## non-crystalline In–Ga–Zn oxide with [In]:[Ga]:[Zn] = 3:1:2, O atom (bonded to 2 In and 1 Ga; 2.60 Å from the defect) at an O vacancy with one H 3.3 Å away (charge -1; as H on metal; the missing O was bonded to 3 In and 1 Zn; the metals nearest to the vacant site are In at 1.7 Å, In at 2.1 Å, In at 2.5 Å, In at 2.7 Å and Zn at 3.7 Å)
LAK on r2SCAN geometries results
remark: such values missed their lab check; a learned potential made the glass; it may ionize in a larger cell; metals trap two of the electrons, and in HSE06 such forms are almost never as stable as charge +1
quadrupole coupling C_Q of ¹⁷O: 4.79 MHz

## a-Ga-Zn-O (cation ratio Ga:Zn = 1:2), O atom (neighbours Ga at 1.86 Å (which has 5 O), Zn at 1.96 Å (4 O), Zn at 2.00 Å (3 O); 3.05 Å from the defect) at interstitial H (charge -1; as H on metal; nearest metals Zn at 1.7 Å, Zn at 1.8 Å, Zn at 2.7 Å, Zn at 3.0 Å and Zn at 3.3 Å)
LAK on r2SCAN geometries results
remark: such values missed their lab check; a learned potential made the glass; usually not the lowest form at this charge; includes a lasting rearrangement of the glass
quadrupole coupling C_Q of ¹⁷O: -3.93 MHz
field-gradient asymmetry η: 0.87